DFT results

According to DFT-r2SCAN, Ti8AlC4 [I4/m] has a magnetic moment per atom of 0.0 Bohr magnetons per atom.
At the DFT-r2SCAN level, Ir16SnSi15 [Cm] shows a magnetic moment per atom of 0.0 Bohr magnetons per atom.